Computed values

LaIr3Zn2 [P6/mmm] by r²SCAN → Ir–Zn nearest-neighbor distance 2.55 Å, La–Zn nearest-neighbor distance 3.16 Å
triclinic MnAg₂RbCl₆ [P1̄, no. 2] by r²SCAN+U+rVV10 → Mn–Cl nearest-neighbor distance 2.50 Å, Ag–Cl nearest-neighbor distance 2.55 Å, Rb–Cl nearest-neighbor distance 3.26 Å
tetragonal Cu₂YTlF₈ [I422, no. 97] by r²SCAN+U → Cu–F nearest-neighbor distance 1.89 Å, Y–F nearest-neighbor distance 2.28 Å, Tl–F nearest-neighbor distance 2.76 Å
Mg4NiPd3 [R-3m] by r²SCAN → Mg–Pd nearest-neighbor distance 2.66 Å, Mg–Ni nearest-neighbor distance 2.67 Å
K3Ca2RhO6 [C2/m] by r²SCAN → Rh–O nearest-neighbor distance 1.96 Å, Ca–O nearest-neighbor distance 2.33 Å, K–O nearest-neighbor distance 2.63 Å
orthorhombic ZrCuKTeS₂ [Cmcm, no. 63] by r²SCAN+rVV10 → Cu–S nearest-neighbor distance 2.27 Å, Cu–Te nearest-neighbor distance 2.58 Å, Zr–S nearest-neighbor distance 2.59 Å, K–S nearest-neighbor distance 3.18 Å
trigonal Ga₂Pd₂YSr [P3̄m1, no. 164] by r²SCAN → Pd–Ga nearest-neighbor distance 2.57 Å, Y–Pd nearest-neighbor distance 3.02 Å, Sr–Ga nearest-neighbor distance 3.40 Å
orthorhombic Ca₂KIO₆ [Pmn2₁, no. 31] by r²SCAN → I–O nearest-neighbor distance 1.86 Å, Ca–O nearest-neighbor distance 2.32 Å, K–O nearest-neighbor distance 2.43 Å